Simulation summary

When cubic ZrN in Fm-3m, #225 (in tension along [110], other stresses relaxed) is calculated with DFT-PBEsol (remark: not checked against measurements; in r2SCAN an instability sets in before the peak), the engineering strain corresponding to the ideal tensile strength is 37.5 %.